DFT-r2SCAN gives Cu₅Y₄Zr (#123) a site moments (Zr) of 0.25 μB.

DFT-r2SCAN gives Co₂Ni₃ (#43) a site moments (Co) of 2.03 μB.

DFT-r2SCAN gives MnNi₄Zn₃ (#166) a site moments (Mn) of 3.66 μB.

DFT-r2SCAN predicts that La₃NpO₈Rb₃ (#166) has a site moments (Np) of 2.60 μB.

r2SCAN+rVV10 gives Br₆CaPuTl (#163) a site moments (Pu) of 4.80 μB.

DFT-r2SCAN gives Al₄CrMn (#123) a site moments (Cr) of -2.22 μB and a site moments (Mn) of 3.00 μB.

r2SCAN+rVV10 gives PaS₆Tl₃Y₂ (#12) a site moments (Pa) of 0.96 μB.

DFT-r2SCAN predicts that ClF₆Np₂ (#71) has a site moments (Np) of 3.03 μB.